- monoclinic hafnium oxide (space group #14), magnesium–zirconium complex (MgHf–ZrHf), charge 0, atom: Mg with 7 O at 2.03 to 2.33 Å, part of the defect: DFT-r2SCAN ground-state partial charge on magnesium from Bader analysis 1.71 e
- magnesium oxide (MgO) (space group #225), fluorine–nitrogen complex (FO–NO), charge 0, atom: Mg with 1 N at 2.04 Å, 4 O at 2.04 to 2.13 Å and 1 F at 2.28 Å, 2.0 Å from the defect: DFT-r2SCAN ground-state partial charge on magnesium from Bader analysis 1.65 e, Bader charge difference Δq of Mg (defective minus pristine crystal) -0.02 e
- Ni3Si (space group Pm-3m), Mg migration by the interstitial mechanism: DFT-r2SCAN Bader atomic charge of magnesium in the transition-state configuration 1.54 e, magnetic moment of Mg at the transition state 0 μB, saddle-point relaxation volume 25.0 Å3, shortest Mg-Ni interatomic distance at the saddle point 2.13 Å, shortest Mg-Si interatomic distance at the saddle point 2.35 Å
- hydroxylated wurtzite ZnO(10-10) (OH_t 3.0 nm⁻², OH_br 3.0 nm⁻², H₂O 3.0 nm⁻²), Mg atom (in C5H5Mg; bonded to 5 C, and to 3 O of the surface) of the adsorbed product of the step O-H* + MgCp2 → O-Mg(C5H5)* + CpH, areal coverage of 0.75 per square nanometer: r²SCAN on r²SCAN+rVV10 geometries (remark: the product may have lower forms) Bader effective charge of magnesium in the ground state 1.68 e, Bader charge on Mg in the core-hole state, including the charge of the hole 2.24 e, number of electrons gained by the adsorbate on core-hole formation from Bader analysis, which overestimates the charge transfer 0.24
- HZO (HfZrO₄) (space group #7), lanthanum–magnesium complex (LaHf–MgHf), polar orthorhombic phase, Hf and Zr in alternate (001) planes, charge -1, atom: Mg with 7 O at 1.99 to 2.40 Å, part of the defect: DFT-r2SCAN ground-state partial charge on magnesium from Bader analysis 1.70 e